DFT results

formula & space group & method & shear elastic modulus [GPa] & Young's modulus (Y) [GPa] & Poisson's ratio ν & crystal density [g/cc] & incompressibility K [GPa] & Ranganathan–Ostoja-Starzewski anisotropy index \\
\hline
Ta7W & R-3m & DFT (r2SCAN) & 68.5 & 186 & 0.35 & 17 & 213 & 0.02 \\